Within PBE, Sc2TiBiO6 in R3 is found to have a net magnetic moment μ of 0.1 μ_B/atom.

Heusler Co2MnGa in Fm-3m (at 8 GPa) was studied in PBEsol, where its cell volume per atom equals 11 Å³ per atom.

Fe3Co3Ni4 in P4mm was studied in MEAM (force field), where its C44 equals 89.16 GPa.

Within PET-OMat-S (machine-learned potential), NiAg2In in P3m1 (pressurized to 2 GPa) is found to have a cell volume per atom of 17 Å³ per atom.

YGa2Al3N6 in Cm was studied in PET-OMat-S (machine-learned potential), where its formation enthalpy equals -1.1 eV per atom.

Within MACE-MPA-0 (machine-learned potential), La2TiGaO6 in P4/mmm is found to have a C44 of 81.96 GPa, a Poisson's ratio from the Hill-averaged bulk and shear moduli of 0.308, a longitudinal sound velocity vl (polycrystalline) of 6.783 km/s, an isotropic aggregate VS of 3.571 km/s and a θD^el of 517.0 K.

Within LDA, a nanosheet of Ge2PBr (in-plane strain: +2%, biaxial) is found to have a calculated minimum direct band gap of 1.139 eV.

Within rev-vdW-DF2, h-BN (biaxial ε∥ = +3%, (0001) plane) is found to have a strain energy of 49.85 meV/atom and an average in-plane stress (σxx + σyy)/2 (tensile > 0) of 27.66 GPa.

CoNiAl2 in P4/mmm was studied in LDA, where its a equals 2.798 Å, its lattice parameter c equals 5.696 Å, its ρ_calc equals 6.391 g/cm^3, its average nearest-neighbor distance equals 2.432 Å, its shortest bond length from Ni to its first coordination sphere equals 2.450 Å and its longest Ni bond length in the first coordination shell equals 2.450 Å.

Within PBE, Fe2Co3Ni2 in I4mm (+3.6% axial strain in the [110] direction) is found to have a net magnetic moment μ of 1.6 μ_B/atom.

Within PBEsol, CoPd in Pm-3m (at the lattice parameters of CoFe) is found to have an average nearest-neighbor distance of 2.425 Å and an avg. NN distance at the Pd site (8 neighbors) of 2.425 Å.

Within r2SCAN+rVV10, HfPtS4 in P3m1 (at the lattice parameters of HfSnS4) is found to have an effective mass of electrons of 0.66 m_0.